DFT results

NbOI2Br [C2] | HSE | calculated minimum direct band gap 1.82 eV | calculated band gap with SOC 1.65 eV | calculated smallest direct gap including spin–orbit coupling (SOC) 1.65 eV
NbInF6 [R-3m] | r²SCAN shifted to the HSE06 gap | ordinary-ray index of refraction at a wavelength of 589 nm 1.71 | index of refraction for c-polarized light (589 nm) 1.74
Tl3RbCs2I6 [C2/m] | r²SCAN+rVV10 | nearest-neighbour bond length d(Tl–I) 3.49 Å | nearest-neighbour bond length d(Rb–I) 3.65 Å | nearest-neighbour bond length d(Cs–I) 3.76 Å
HfB (hafnium monoboride) [Cmcm] | r²SCAN | wavelength of the dip in reflectivity 420 nm | dip reflectance 33 %